At the DFT-LDA level, Ni₃Sn₂Sb₂ in C2/m shows a volume of 17.4 Å³ per atom.

At the PBE+D2 level, GaAl₂ in I4/mmm (remark: doubtful) shows a mean Fermi velocity of 11.72 10⁵ m/s.

At the DFT (PBE) level, AgCu₂AuSn₂(100) surface in I4mm (6.3 Å thick layer) shows a mean distance to the nearest neighbour of 2.683 Å, a distance between the film's outermost nuclei of 4.258 Å and a shortest distance between two atoms of 2.630 Å.

According to PET-OMAD-S+D3(BJ) (machine-learned potential), BiSb3Te6 in Cm has a volume of 30.1 Å³ per atom.

At the DFT (PBE) level, ZnNiTe₂(10-10) surface in P-3m1 (11.0 Å thick layer) shows a density of states within about 0.2 eV of the Fermi level of 0.643 states/eV per atom.

At the DFT (PBEsol) level, Si_P (site 1 of 2) in a sheet of AgP₂BiS₆ (1 in every 6 substituted) shows a work function of 6.10 eV.

According to PBE+D3(BJ), neutral V_Se (site 3 of 4) in NbSeTe in P3m1 (36-atom simulation cell) has a mean outward shift of the defect site's first shell of neighbours of 0.277 Å and a largest shift of a host atom of 0.609 Å.

According to SevenNet-0 (machine-learned potential), neutral Mo_Ir in Mo₆IrPt in Pm-3 (32-site supercell, all Δμ = 0 relative to the elemental phases) has a formation energy of 0.36 eV.

At the r2SCAN meta-GGA level, rutile IrO₂(110) surface (6.4 Å thick layer) shows a work function of 5.99 eV.

At the DFT (PBEsol) level, ordered Mg₀.₂₅Hg₀.₇₅S in P3m1 shows a density of 6.349 g/cm³, a mean distance to the nearest neighbour of 2.509 Å, a lattice constant a of 4.129 Å, a lattice constant c of 13.37 Å and a mean distance from S to its nearest neighbour of 2.502 Å.

According to DFT (PBE), a sheet of SnGeTe4 has a work function of 4.94 eV.

At the MACE-MPA-0 (machine-learned potential) level, As_S in SnPtSSe₃ in P3m1 (1 in every 4 substituted) (remark: doubtful: it includes the strain energy of another functional's geometry) shows a substitution energy of 1.27 eV.

At the DFT (PBEsol) level, N_Si in hexagonal diamond Si (-1.5% equibiaxial strain parallel to (0001), N doping level 25%) shows a lattice constant a of 3.769 Å, a lattice constant c of 5.247 Å, a mean distance from the doped site to its 4 nearest neighbours of 2.110 Å and a change in volume per atom of -17.66 %.

At the revPBE level, the (0001) surface of hexagonal La2O3 in P-3m1 (18.6 Å film) shows an electron affinity of 1.46 eV. Experiment gives La2O3 (P-3m1) an electron affinity of 1.9 eV.

At the r2SCAN meta-GGA level, neutral V_Ga (site 3 of 4) in Ga₂AlAs₂Sb in P1 (24-site supercell, all Δμ = 0 relative to the elemental phases) (remark: doubtful: it includes the strain energy of another functional's geometry) shows a formation energy of 3.47 eV.

According to DFT (PBE), Fe₂CoNi in P4/mmm has a density of states within about 0.2 eV of the Fermi level of 1.193 states/eV per atom, a mean Fermi velocity of 2.575 10⁵ m/s, a spin polarisation near the Fermi level of -73.13 % and a largest spin moment on one atom of 2.816 μB.